DFT results

crystal  symmetry  system  method  result
cubic Cu (copper)  Fm-3m  Ru impurity on the (111) surface, unreconstructed, with the A step (close-packed, with a square microfacet), on the vicinal (557) surface with terraces 12.4 Å wide, one Ru per 7.6 Å of step, with Ru attached to the step as an adatom  RPBE on rescaled PBEsol geometries  Ru site moment, m(Ru) 1.8 μB
hexagonal AlTa2C  P63/mmc  interstitial Ru (Ru(i)) diffusion  DFT (r2SCAN)  transition-state ruthenium magnetic moment 0.0 μB; relaxation volume ΔV_rel at the transition state 13.4 Å³; minimum Ru-Al distance at the transition state 2.29 angstrom; minimum Ru-Ta distance at the transition state 2.53 angstrom